Simulation summary

hydroxylated wurtzite ZnO(10-10), with 3.0 terminal OH, 3.0 bridging OH and 3.0 H2O per nm², surface O atom (bonded to H and 3 Zn; donating an H bond to O; 1.7 Å below the adsorbate-free surface's top heavy atom) beside reacted HCOOH (split into CHO2 (on Zn) and H (on O)), coverage 0.75 per nm² | r²SCAN+rVV10 (remark: other products may be lower) | d(O–H): 1.00 Å | smallest bond length d(O–Zn): 1.97 Å | length of the longest oxygen–zinc bond: 2.05 Å | H-to-acceptor separation in the H bond donated to oxygen: 1.62 Å
stepped Nb(110) surface with a single Ag adatom at a close-packed step | transition-state theory on PBEsol (remark: the same calculation in r2SCAN+rVV10 missed its lab check on barriers) | step-down hop rate per path at 25 °C: 1200 s⁻¹ | step-down hop rate per path at 100 °C: 79000 s⁻¹ | step-down hop rate per path at 250 °C: 8.9e+06 s⁻¹ | step-down hop rate per path at 400 °C: 1.2e+08 s⁻¹
hydroxylated (0001)-oriented α-Al₂O₃ slab with 5.1 singly coordinated and 5.1 bridging OH groups per nm², C atom (in C3H9Si; bonded to 3 H and Si; one of 3 alike) of the adsorbed product of the step O-H* + SiMe3(NMe2) → O-SiMe3* + HNMe2, at a coverage of 0.73/nm² | r²SCAN ΔSCF on r²SCAN+rVV10 geometries (remark: its lab check passed, but had no case like this; the product may have lower forms) | C 1s binding energy (referenced to the vacuum level of the adsorbate-free surface, calibrated to one measured line): 289.27 eV
pristine (100) facet of Cu, ordered monolayer of the amine C10H6F17N (R-NH2 → RNH2*, R = 1H,1H,2H,2H-perfluorodecyl), 2.63 molecules per square nanometre, with 1 in the computational cell | optB88-vdW on rev-vdW-DF2 geometries (remark: not checked against measurements) | reaction energy per molecule relative to the uncoated surface and gas-phase molecules (negative = favorable): -1.96 eV
amorphous In-Zn oxide (In:Zn = 5:1), O atom (bonded to 3 In; to 4 In without the defect; 3.41 Å from the defect) at interstitial H (charge -1; as H on metal; nearest metals In at 1.7 Å, In at 2.5 Å, In at 3.1 Å, In at 3.3 Å and In at 3.4 Å) | r2SCAN (remark: not checked against measurements; a learned potential made the glass; usually not the lowest form at this charge; includes a lasting rearrangement of the glass; without the cell's charged background, about 0.2 eV higher per unit of positive charge; with the core hole its sign may differ) | initial-state chemical shift of the O 1s binding energy from its mean in the defect-free film: 0.19 eV | defect-induced initial-state shift in the O 1s binding energy of the same atom: 0.02 eV
cobalt metal (Fm-3m, cubic), sheared along [11-2] on (111), cell otherwise free to relax | PBEsol | τ_true(γ = 1.4%): 1.22 GPa | τ_true(γ = 3.5%): 2.78 GPa | τ_true(γ = 7%): 4.59 GPa
hexagonal lanthanum(III) oxide, lanthanum-site vanadium, charge +1, spin 1/2, about Cs symmetry, nucleus: La with 7 O at 2.36 to 2.64 Å, 4.0 Å from the atom with the most spin, mean of 2 alike | PBEsol on HSE06 geometries (remark: hardly checked against measurements for such a metal; the isotropic part lacks core polarization) | isotropic part of the ¹³⁹La hyperfine tensor: -1.18 MHz | ¹³⁹La dipolar hyperfine term A_dip (A∥ = A_iso + 2A_dip): -0.39 MHz
C54-TiSi₂(131), Si/Ti termination, with O in a subsurface interstitial site, axes a < b < c, the most weakly bound atom of an adsorbed layer of 9.5 O atoms/nm² (7 per cell), with the others left on the surface, most stable site 2.15 to 4.3 Å deep | r²SCAN+rVV10 on rescaled rev-vdW-DF2 geometries (remark: the same calculation in rev-vdW-DF2 missed its lab check on pure metals) | energy with respect to surface-adsorbed O: 2.27 eV
(Si, Ce)-codoped t-Hf₀.₅Zr₀.₅O₂ (P42/nmc) with dopants on 3.12% and 3.12% of cation sites, respectively, zero external stress, random alloy modelled by one Hf₁₅Zr₁₅SiCeO₆₄ SQS | r²SCAN+rVV10 (remark: the tetragonal cell is distorted, and is tetragonal only on average) | average Bader charge of Si: 3.31 e | average Bader charge of Hf: 2.74 e | average Bader charge of Zr: 2.70 e | average Bader charge of Ce: 2.42 e | average Bader charge of O: -1.36 e
amorphous oxide with a metal composition of In:Ga:Zn = 1:3:6, O atom (neighbours Ga at 1.84 Å (which has 4 O), Ga at 1.89 Å (4 O), Zn at 2.01 Å (5 O)), no defects, quench #5 | HSE06 ΔSCF on r²SCAN geometries (remark: not checked against measurements; a learned potential made the glass) | O 1s chemical shift in binding energy, referenced to the average of all O sites in the defect-free film: 0.35 eV
gallium(III) nitride, complex formed by gallium-site manganese and gallium-site zinc, charge 0, spin 3/2, about Cs symmetry, nucleus: Ga with 4 N at 1.93 to 2.00 Å, 3.18 Å from the atom with the most spin | DD-PBE0 on HSE06 geometries (remark: the isotropic part lacks core polarization) | gallium-69 contact hyperfine constant: 17.9 MHz | dipolar hyperfine coupling T(⁶⁹Ga) (A∥ = A_iso + 2T): 0.91 MHz
N penetration into stepped Ir(211), 9.6 N/nm² (7/cell), weakest-bound adatom, surface → subsurface (≤ 2.15 Å deep), most stable site of each, rest on the surface | r²SCAN+rVV10 + harmonic transition-state theory on rescaled rev-vdW-DF2 geometries and vibrations (remark: not checked against measurements; metastable, as a structure with two adatoms bonded lies lower) | log₁₀[k(200 °C)/s⁻¹]: -4.0 | log₁₀[k(300 °C)/s⁻¹]: -1.0 | log₁₀[k(400 °C)/s⁻¹]: 1.1